DFT results

At the HSE06 level, substitutional Sr on the Ga site in gallium nitride shows a distance from the Sr atom to its nearest neighbour, N (charge +1) of 2.29 Å, a displacement of the Sr atom from the lattice site (charge +1) of 0.15 Å, a distance from the Sr atom to its nearest neighbour, N (charge 0) of 2.28 Å, a displacement of the Sr atom from the lattice site (charge 0) of 0.20 Å, a distance from the Sr atom to its nearest neighbour, N (charge -1) of 2.27 Å and a displacement of the Sr atom from the lattice site (charge -1) of 0.03 Å.

At the r²SCAN level, a free-standing (11-20) nanofilm (thickness 1.75 nm) of hexagonal tungsten carbide in P-6m2 (12 ML thick) (remark: this method missed its lab check on elements' work functions; magnetic here, unlike the bulk, perhaps spuriously) shows a work function of 4.80 eV.

At the r²SCAN level, interstitial H in amorphous In-Ga-Sn-Zn oxide (In:Ga:Sn:Zn = 2:1:1:2) (q = +1, hydroxyl with O–Ga = 1.91 Å and O–In = 2.08 Å, next O at 1.44 Å from H) (remark: a learned potential made the glass; this method's wavenumbers just missed their lab check) shows a harmonic O-H stretch wavenumber of 2210 cm-1, a O-H bond length of 1.044 Å and a Bader charge of H of 0.64 e.

At the r2SCAN + SOC level, L10 NbIr (remark: not checked against measurements; the lattice has imaginary phonons at 295 K in one or more functionals) shows a ballistic conductance per area (across the (001) plane) of 1.08 ×10¹⁵ S/m², a ballistic conductance per area (across the (100) plane) of 1.17 ×10¹⁵ S/m², a ballistic conductance per area (across the (110) plane) of 1.30 ×10¹⁵ S/m², a ballistic conductance per area (across the (101) plane) of 1.24 ×10¹⁵ S/m², a ballistic conductance per area (across the (111) plane) of 1.30 ×10¹⁵ S/m² and a ballistic conductance per area (mean over all planes) of 1.24 ×10¹⁵ S/m².

According to PBEsol, polar o-Hf<sub>0.5</sub>Zr<sub>0.5</sub>O<sub>2</sub> with 6.25% of the cations replaced by Sc and 1.56% of the O sites left vacant as compensation (Hf<sub>15</sub>Zr<sub>15</sub>Sc<sub>2</sub>O<sub>63</sub> SQS (one configuration), (111) film, in-plane strain -3% biaxial, single domain, long axis labelled 1, polarization axis labelled 3 with its sense taken from the fluorite parent) (remark: not checked against measurements) has an elastic constant C44 of 81 GPa, an elastic constant C55 of 88 GPa and an elastic constant C66 of 123 GPa.

At the scalar-relativistic Hartree-Fock level, a neutral Sb atom interacting with a second neutral Sb atom in vacuum (energies in the center-of-mass system, classical scattering by the repulsive branch of the lowest state identified) (remark: not checked against measurements) shows a momentum-transfer cross section (at 100 eV) of 5.75 Å², a momentum-transfer cross section (at 300 eV) of 3.72 Å², a momentum-transfer cross section (at 1000 eV) of 2.12 Å² and a momentum-transfer cross section (at 3000 eV) of 1.13 Å².

At the PBEsol on rescaled r2SCAN geometries level, S bound to the Ti vacancy in tetragonal titanium aluminide in P4/mmm (S coordinated by 4 Ti and 8 Al, vacancy formation energy included, S from H<sub>2</sub>S releasing H<sub>2</sub>, removed Ti referenced to elemental Ti) (remark: not checked against measurements; run without spin, though r2SCAN would give the crystal moments) shows a solution energy (without zero-point energy) of 0.00 eV and a solution energy (with zero-point energy from r2SCAN) of -0.10 eV.

At the r²SCAN level, substitutional C on the O site neighboring substitutional S on the O site in alpha-quartz silica (charge state +1, C1 symmetry) shows a bond length C-S (at the defect) of 1.768 Å and a net spin moment of 1 μB.

According to HSE06, substitutional N on the O site neighboring a missing O atom in monoclinic IGZO in P2/m (cation-ordered cell, minimum-energy defect configuration for every charge state) (remark: not checked against measurements) has a change in formation energy at a hydrostatic volume change of -1.5% (charge -1, Fermi level at the valence band top) of -64 meV, a change in formation energy at a hydrostatic volume change of +1.5% (charge -1, Fermi level at the valence band top) of 50 meV, a change in formation energy at -2% biaxial strain in the (001) plane (charge -1, Fermi level at the valence band top) of -108 meV, a change in formation energy at -1% strain under uniaxial stress along [100] (charge -1, Fermi level at the valence band top) of -25 meV and a change in formation energy at +1% strain under uniaxial stress along [100] (charge -1, Fermi level at the valence band top) of 23 meV.

According to rev-vdW-DF2, Cl_ad on Mo(110) (remark: this method missed its lab check) has an adsorption energy (negative if bound) of -4.42 eV and a formation energy (against HCl(g) and H2(g)) of -2.14 eV.

According to rev-vdW-DF2, cyclic C(CF<sub>3</sub>)CHC(CF<sub>3</sub>)OSiHO adsorbed on the Ir(111) surface has a shortest bond from adsorbate C to surface Ir of 2.15 Å, a shortest bond from adsorbate Si to surface Ir of 2.32 Å, a longest F-C bond length within the adsorbate of 1.36 Å, a longest C-C bond length within the adsorbate of 1.54 Å, a longest C-O bond length within the adsorbate of 1.40 Å and a longest O-Si bond length within the adsorbate of 1.71 Å.

According to PBE0-D3(BJ), gaseous BH2N(C(CH3)(NCH3))(CH3) has a C-C distance of 1.48 Å.

According to rev-vdW-DF2, NH<sub>3</sub>* + Br* → NH<sub>2</sub>* + HBr* on Al-terminated Al<sub>3</sub>Ta(110) (remark: not checked against measurements) has a reaction energy (each species adsorbed separately) of 1.08 eV.

At the r²SCAN level, substitutional P on the Si site neighboring a C self-interstitial in 4H-silicon carbide (4H polytype, charge -1, on the Si site with 4 C at 1.89 to 1.90 Å, atom: P with 4 C at 1.62 to 1.83 Å, part of the defect) shows a Bader charge of P (ground state) of 2.46 e.

According to LC-ωPBE-D3(BJ)/SMD//B3LYP-D4, B-O bond cleavage in B(OH)<sub>2</sub>-OSi(OH)<sub>3</sub> (a borosilicate glass cluster model) by F⁻ in aqueous solution (associative attack at 1 molar etchant, with 3 more water molecules included explicitly) (remark: this method missed its lab check) has a Gibbs energy barrier at 25 °C (largest rise from the reactants or any minimum reached first) of 74.7 kJ/mol and a log10 of the Eyring rate per bond in s⁻¹ (25 °C, 1 mol/L of etchant) of -0.3.

At the r2SCAN+rVV10 level, restructured clean m-HfO<sub>2</sub>(001) after adsorption of 2.8 HBr molecules per nm² (A = 1.05 nm² per surface cell) (remark: from a provisional projection) shows a mean H-O ICOHP (added H bonded to 1 O) of -9.06 eV and a mean H-O bond order ICOBI (added H bonded to 1 O) of 0.72.

At the r2SCAN+rVV10 on rescaled rev-vdW-DF2 geometries level, Mg in place of one Si atom 3.0 Å below the Co/Si-terminated CoSi(100) surface (remark: the same calculation in rev-vdW-DF2 missed its lab check on pure metals; the slab may have a lower magnetic state; the clean slab may be magnetic) shows a substitution energy (Mg taken from solid Mg, Si returned to solid Si) of 1.51 eV.

According to PBEsol, a cluster of 2 Cu atoms on adsorbate-free Ge(100) in the p(2×2) buckled-dimer reconstruction (non-reacted adsorption configuration) (remark: the same calculation in r2SCAN+rVV10 missed its lab check; an atom lies within the surface) has an energy of the heaped or upright form less the flat-lying form of 0.67 eV.

According to ωB97X-D3(BJ), gaseous HfCl3(NHtBu)⁺ (doublet, cation of: (tert-butylamido)trichlorohafnium) has a zero-point energy of 3.840 eV.

At the r²SCAN level, Cl segregant at the N-terminated Cu(111)/WC-type TaN(0001) coincidence interface (solute replacing Cu, d = 2.9 Å from the interface plane, solute density 1/0.66 nm⁻², coincidence cell 4:3, twist 30°, ε(TaN) = -0.6%, -0.6%) (remark: not checked against measurements; an idealized interface, with no sites tried inside the TaN) shows a segregation energy from a substitutional site in bulk Cu (negative if bound) of 0.15 eV.

At the r2SCAN+rVV10 level, wurtzite GaN with Ge on 18.8% of the cation sites and compensating vacancies on 6.25% of the cation sites (stress-free, one quasi-random Ga36Ge9N48 cell) shows an effective coordination number of Ga of 3.9, a mean bond length of Ga of 1.938 Å, an effective coordination number of Ge of 3.9, a mean bond length of Ge of 1.860 Å, an effective coordination number of N of 3.7 and a mean bond length of N of 1.920 Å.

According to scalar-relativistic r2SCAN, the Ba + Ta system (two neutral atoms in free space) (lowest state found, referenced to the free atoms) (remark: not checked against measurements; lacks spin-orbit coupling, which matters here) has an interaction energy (1.2 Å apart) of 132.8 eV, an interaction energy (1.3 Å apart) of 88.26 eV, an interaction energy (1.4 Å apart) of 58.09 eV, an interaction energy (1.5 Å apart) of 38.28 eV, an interaction energy (1.6 Å apart) of 24.94 eV and an interaction energy (1.8 Å apart) of 9.815 eV.

According to r²SCAN, the I2 stacking fault on (0001) in a random wurtzite Zn0.917Mg0.083O alloy (without segregation) has an expansion normal to the fault of 0.028 Å.

At the scalar-relativistic r2SCAN level, the Ar + I system (two neutral atoms in free space) (state: lowest found, ratio: interaction energy / unscreened nuclear repulsion energy) (remark: not checked against measurements) shows a screening function (0.6 Å apart) of 0.0436, a screening function (0.7 Å apart) of 0.0307, a screening function (0.8 Å apart) of 0.0225, a screening function (0.9 Å apart) of 0.0170, a screening function (1 Å apart) of 0.0130 and a screening function (1.1 Å apart) of 0.00999.

According to scalar-relativistic r2SCAN, a neutral As atom interacting with a second neutral As atom in vacuum (state: lowest found, ratio: interaction energy / unscreened nuclear repulsion energy) (remark: not checked against measurements) has a screening function (1.2 Å apart) of 0.00353, a screening function (1.3 Å apart) of 0.00235, a screening function (1.4 Å apart) of 0.00148, a screening function (1.5 Å apart) of 0.000821, a screening function (1.6 Å apart) of 0.000342 and a screening function (1.8 Å apart) of -0.000234.

According to HSE06 on r2SCAN+rVV10 geometries, a vertical heterostructure of one BN monolayer on one polar α-In<sub>2</sub>Se<sub>3</sub>-type In<sub>2</sub>Te<sub>3</sub> monolayer (√3×√3 on 1×1 cells, rotated by 30°, the polar layer strained to fit, the polar layer's dipole towards BN, which lies on its fourfold side) (remark: not checked against measurements) has a valence band maximum relative to the vacuum above (at 0.29 of the way from Γ to M in the supercell's folded zone) of -4.769 eV, a share of the valence band maximum on layer 1 from the bottom of 100 %, a share of the valence band maximum on layer 2 from the bottom of 0.00 %, a conduction band minimum relative to the vacuum above (at Γ in the supercell's folded zone) of -3.465 eV, a share of the conduction band minimum on layer 1 from the bottom of 99 % and a share of the conduction band minimum on layer 2 from the bottom of 1 %.

At the r2SCAN-D4/SMD//B3LYP-D4 level, H<sub>3</sub>O⁺-assisted hydrolysis of the Ti–N bond of Ti(OH)<sub>3</sub>-NHTi(OH)<sub>3</sub> (a model cluster for the oxidized titanium nitride surface) in water (microsolvated by 3 additional H2O, c(etchant) = 1 mol/L, bond hydrolysis) (remark: this method missed its lab check; the metal has fewer neighbors than in many solids, so may react far more easily than its film; the metal may hold too few waters; ωB97M-V's barriers on metals are below measured ones; forms with a further bridge, which can be much lower, were left out) shows a Gibbs energy barrier at 25 °C (largest rise from the reactants or any minimum reached first) of 30.1 kJ/mol and a log10 of the Eyring rate per bond in s⁻¹ (25 °C, 1 mol/L of etchant) of 7.5.

According to r²SCAN, substitutional P on the Si site neighboring a missing N atom in beta-silicon nitride (lowest-energy structure taken separately for each charge) (remark: not checked against measurements) has a relaxation volume (charge -3, Fermi level at the valence band top) of 9.1 Å³ and a relaxation volume (charge -3, Fermi level at the conduction band bottom) of 2.2 Å³.

At the HSE06 on r2SCAN+rVV10 geometries level, anatase TiO<sub>2</sub> co-doped with 1 Ca and 2 Ta on Ti sites per 16 formula units (minimum-energy configuration among those examined, symmetry P1, at zero applied stress) (remark: not checked against measurements) shows a computed band gap of 3.65 eV.

At the r²SCAN level, a Ga atom (bonded to 4 O at 1.81 to 1.91 Å) in amorphous InGaZnO_x (In/Ga/Zn molar ratio 5/1/3) (quenched, defect-free, sample ID 2) (remark: such values missed their lab check; a learned potential made the glass) shows a quadrupole coupling C_Q of ⁷¹Ga of 19.7 MHz and a field-gradient asymmetry η of 0.64.

At the r2SCAN+rVV10 level, HCl on the bare GaAs(110) surface (not dissociated, surface concentration 0.74E14 cm-2) (remark: this method missed its lab check; at best metastable, as a reacted form is lower in r2SCAN+rVV10) shows an adsorption energy (negative if bound) of -0.33 eV.

According to ωB97M-V/C-PCM//B3LYP-D4, the aqueous cleavage of the Si-Ge bond of Si(GeH3)F2-GeH3 (a cluster model of SiGe) by HF2⁻ (3 further explicit waters, etchant at 1 mol/L, associative path) (remark: this method missed its lab check; in ωB97M-V/SMD it lies below a neighboring minimum, so is no barrier from that side) has a Gibbs energy of the first transition state relative to the separated reactants (Si-F forms, 25 °C) of 18.1 kJ/mol.